Relaxed structures from a DFT study of Sr on B's site in Al7BN8 (Cm)

They can include metastable forms and reference structures, such as a clean host or a free molecule. Learned potentials proposed many of the starting structures, and made any amorphous part.

A periodic cell (Al42B5N48Sr, charge -1), relaxed in DD-RSH-CAM with forces of up to 0.12 eV/Å left:
96
Lattice="9.7657 0 0.0055 4.8829 -9.1373 0.0027 -0.0177 0 -10.5579" pbc="T T T"
Al 5.009 -6.079 -10.54
N 12.908 -6.089 -10.539
Al 9.893 -3.061 -10.537
N 8.025 -3.05 -10.542
Al 0.027 -0.001 -10.545
N 3.112 -0.001 -10.498
Al 5.005 -0.001 -10.548
N 10.427 -7.593 -9.715
Al 12.263 -7.588 -9.692
Al 7.391 -7.52 -9.743
Al 2.509 -1.619 -9.745
Al 7.38 -1.551 -9.695
N 5.544 -1.546 -9.718
N 5.495 -7.624 -9.621
Al 2.492 -4.621 -9.633
N 10.372 -4.599 -9.618
N 5.489 -4.541 -9.62
Al 7.376 -4.518 -9.629
N 10.378 -1.515 -9.619
N 8.154 -7.145 -8.134
N 3.272 -1.993 -8.137
Al 4.794 -7.568 -7.871
Al 9.943 -7.513 -7.926
Al 5.061 -1.628 -7.929
Al 9.677 -1.572 -7.869
N 12.669 -7.468 -7.821
N 3.025 -4.825 -7.782
Al 4.93 -4.587 -7.848
Al 9.814 -4.553 -7.845
N 7.909 -4.314 -7.778
N 7.786 -1.669 -7.824
Sr 2.58 0.001 -7.057
N 5.543 -6.113 -7.006
B 12.201 -6.097 -7.013
N 10.611 -6.045 -6.978
Al 7.391 -5.946 -7.021
Al 2.509 -3.193 -7.025
N 5.729 -3.095 -6.981
B 7.319 -3.043 -7.014
N 10.427 -3.025 -7.004
N 0.216 -0.001 -7.019
N 5.409 -0.002 -6.993
Al 7.375 -0.001 -6.965
N 12.771 -6.103 -5.388
N 7.889 -3.036 -5.391
Al 4.896 -6.108 -5.281
N 7.995 -6.108 -5.264
Al 9.883 -6.085 -5.251
Al 5.001 -3.055 -5.254
N 3.113 -3.031 -5.268
Al 9.779 -3.031 -5.278
N 7.868 -0.001 -5.18
Al 9.73 -0.001 -5.211
Al 4.962 -0.001 -5.134
N 3.165 -0.001 -4.777
Al 2.501 -4.55 -4.385
N 5.503 -4.605 -4.366
Al 7.384 -4.589 -4.382
N 10.385 -4.534 -4.363
N 5.482 -7.607 -4.345
N 10.412 -7.574 -4.311
Al 12.254 -7.611 -4.321
N 5.53 -1.565 -4.314
Al 7.371 -1.529 -4.323
N 10.366 -1.532 -4.342
Al 7.382 -7.551 -4.226
Al 2.5 -1.588 -4.229
Al 4.964 -7.625 -2.559
Al 9.841 -7.581 -2.555
N 7.932 -4.67 -2.552
Al 4.965 -4.565 -2.59
Al 9.848 -4.575 -2.588
N 3.05 -4.469 -2.555
Al 4.958 -1.559 -2.558
Al 9.848 -1.514 -2.556
N 12.818 -7.747 -2.488
N 7.937 -1.392 -2.491
N 7.923 -7.411 -2.424
N 3.041 -1.728 -2.427
N 5.708 -6.082 -1.736
B 7.366 -6.057 -1.711
N 10.443 -6.069 -1.706
Al 12.279 -6.086 -1.699
B 2.482 -3.082 -1.714
N 5.56 -3.07 -1.709
Al 7.396 -3.053 -1.702
N 10.591 -3.057 -1.733
N 0.691 0 -1.711
Al 2.529 -0.001 -1.698
N 5.71 -0.001 -1.748
B 7.362 -0.001 -1.718
N 7.865 -6.008 -0.203
N 2.983 -3.131 -0.206
N 7.914 -0.001 -0.134
Al 9.764 -6.081 0.003
Al 4.881 -3.059 0

A periodic cell (Al42B5N48Sr, net moment 1 μB), relaxed in DD-RSH-CAM:
96
Lattice="9.7657 0 0.0055 4.8829 -9.1373 0.0027 -0.0177 0 -10.5579" pbc="T T T"
Al 0.027 -0.001 -10.55
Al 5.008 -0.001 -10.551
Al 5.018 -6.073 -10.545
N 12.917 -6.098 -10.537
Al 9.902 -3.066 -10.542
N 8.035 -3.041 -10.54
N 3.116 -0.001 -10.493
Al 2.52 -1.623 -9.752
N 10.425 -7.593 -9.709
Al 12.258 -7.597 -9.705
Al 7.403 -7.517 -9.749
N 5.541 -1.546 -9.713
Al 7.375 -1.542 -9.708
N 5.503 -7.627 -9.616
Al 2.499 -4.627 -9.636
N 10.378 -4.598 -9.614
N 5.495 -4.541 -9.617
Al 7.382 -4.513 -9.633
N 10.386 -1.511 -9.613
N 8.138 -7.158 -8.122
N 3.257 -1.983 -8.126
Al 4.778 -7.493 -7.912
Al 9.924 -7.506 -7.931
Al 5.043 -1.634 -7.934
Al 9.657 -1.646 -7.909
N 12.679 -7.503 -7.814
N 3.035 -4.834 -7.779
Al 4.941 -4.576 -7.847
Al 9.825 -4.563 -7.844
N 7.919 -4.306 -7.775
N 7.793 -1.636 -7.817
Sr 2.532 -0.002 -7.074
N 5.55 -6.111 -7
N 10.621 -6.053 -6.977
B 12.207 -6.089 -6.992
Al 7.4 -5.939 -7.015
Al 2.518 -3.201 -7.018
N 5.738 -3.087 -6.981
B 7.324 -3.05 -6.996
N 10.434 -3.026 -6.998
N 0.167 0 -7.007
N 5.367 -0.001 -6.996
Al 7.278 -0.001 -6.972
N 12.775 -6.104 -5.391
N 7.893 -3.035 -5.394
Al 4.899 -6.098 -5.273
N 8.003 -6.105 -5.263
Al 5.007 -3.051 -5.25
N 3.12 -3.035 -5.266
Al 9.782 -3.041 -5.271
Al 9.889 -6.089 -5.247
N 7.898 -0.001 -5.225
Al 4.931 -0.001 -5.133
Al 9.744 -0.001 -5.117
N 3.133 -0.001 -4.811
N 5.51 -4.6 -4.366
Al 7.39 -4.589 -4.375
Al 2.508 -4.55 -4.378
N 10.392 -4.539 -4.363
N 5.49 -7.597 -4.337
N 10.415 -7.588 -4.317
Al 12.257 -7.61 -4.33
N 5.533 -1.552 -4.32
Al 7.375 -1.53 -4.332
N 10.374 -1.541 -4.335
Al 7.393 -7.545 -4.224
Al 2.511 -1.595 -4.227
Al 9.852 -7.582 -2.553
N 7.942 -4.672 -2.55
Al 4.973 -4.563 -2.589
Al 9.856 -4.577 -2.586
N 3.059 -4.468 -2.553
Al 4.97 -1.557 -2.556
N 12.825 -7.751 -2.501
Al 4.971 -7.618 -2.546
Al 9.854 -1.521 -2.544
N 7.943 -1.389 -2.504
N 7.934 -7.415 -2.426
N 3.051 -1.724 -2.428
N 5.718 -6.08 -1.735
B 7.378 -6.057 -1.711
N 10.455 -6.071 -1.708
Al 12.289 -6.087 -1.702
B 2.495 -3.083 -1.714
N 5.572 -3.068 -1.711
Al 7.406 -3.053 -1.704
N 10.601 -3.059 -1.732
N 0.697 0 -1.71
Al 2.536 -0.001 -1.695
N 5.718 -0.001 -1.748
B 7.368 -0.001 -1.729
N 7.874 -6.006 -0.202
N 2.991 -3.134 -0.205
N 7.918 -0.001 -0.142
Al 9.773 -6.08 -0.003
Al 4.891 -3.06 -0.006

A periodic cell (Al42B5N48Sr, charge +3, net moment 2 μB), relaxed in DD-RSH-CAM with forces of up to 0.26 eV/Å left:
96
Lattice="9.7657 0 0.0055 4.8829 -9.1373 0.0027 -0.0177 0 -10.5579" pbc="T T T"
N 7.964 -3.034 -10.55
Al 4.835 -9.078 -10.524
Al 9.849 -9.121 -10.536
Al 4.989 -6.058 -10.522
Al 9.751 -6.076 -10.546
N 12.891 -6.079 -10.48
Al 4.849 -3.053 -10.545
Al 9.79 -3.106 -10.48
Al 7.391 -7.409 -9.828
Al 7.321 -1.519 -9.782
N 10.398 -7.585 -9.698
N 10.37 -1.515 -9.701
N 5.515 -7.605 -9.622
Al 12.228 -7.563 -9.64
Al 2.46 -4.623 -9.557
N 10.349 -4.599 -9.587
N 5.475 -4.525 -9.605
Al 7.347 -4.495 -9.617
N 5.42 -1.54 -9.627
N 8.11 -7.244 -8.144
Sr 2.341 -0.331 -8.127
Al 4.83 -7.502 -7.877
Al 9.92 -7.513 -7.913
N 7.692 -1.639 -7.876
Al 9.574 -1.609 -7.915
N 12.729 -7.335 -7.806
Al 4.953 -4.574 -7.828
Al 9.816 -4.551 -7.822
N 7.916 -4.337 -7.756
Al 5.702 -1.539 -7.804
N 3.055 -4.645 -7.749
N 0.13 -0.013 -7.089
N 10.53 -9.039 -7.018
Al 12.476 -9.014 -6.954
N 5.537 -6.087 -6.974
B 12.186 -6.102 -6.97
Al 7.378 -6.019 -7.047
N 10.617 -6.024 -6.966
N 10.446 -2.973 -6.999
B 7.317 -3.161 -6.926
N 5.727 -3.133 -6.908
Al 2.455 -3.279 -6.695
N 3.465 -1.401 -6.452
N 3.204 -0.529 -5.555
N 7.897 -3.039 -5.408
N 12.74 -6.15 -5.346
Al 4.867 -6.11 -5.27
N 8.008 -6.069 -5.307
Al 9.876 -6.105 -5.254
Al 9.772 -3.041 -5.252
Al 0.036 -0.032 -5.253
Al 5.114 -0.043 -5.282
Al 4.975 -3.084 -5.179
N 7.936 -0.015 -5.155
N 3.094 -3.224 -4.997
N 5.523 -7.647 -4.351
Al 7.371 -4.554 -4.396
Al 12.234 -7.667 -4.309
N 10.344 -7.643 -4.339
N 5.5 -4.641 -4.32
N 10.339 -4.563 -4.328
N 5.539 -1.553 -4.325
N 10.388 -1.551 -4.321
Al 7.386 -1.527 -4.318
Al 7.303 -7.311 -4.246
Al 12.194 -4.705 -4.242
Al 2.475 -1.698 -4.156
Al 4.955 -7.637 -2.551
Al 9.875 -7.581 -2.563
N 7.89 -4.615 -2.558
Al 9.779 -4.609 -2.574
Al 4.973 -1.463 -2.564
Al 9.841 -1.505 -2.556
N 12.825 -7.771 -2.483
N 7.96 -7.264 -2.538
Al 4.966 -4.557 -2.549
N 7.952 -1.396 -2.477
N 3.119 -1.272 -2.508
N 3.009 -4.571 -2.442
Al 7.437 -8.831 -1.813
N 10.633 -9.11 -1.715
B 12.235 -9.118 -1.703
N 5.702 -6.08 -1.729
N 10.437 -6.074 -1.701
B 7.354 -5.94 -1.74
N 10.655 -3.1 -1.659
N 5.501 -3.017 -1.709
Al 7.339 -3.019 -1.711
N 0.724 -0.022 -1.66
Al 12.259 -6.207 -1.617
B 2.359 -3.597 -1.542
Al 2.147 -1.556 -0.368
N 7.879 -5.935 -0.248
N 2.971 -3.207 -0.222
N 12.76 -9.104 -0.119
N 7.969 -9.073 -0.036
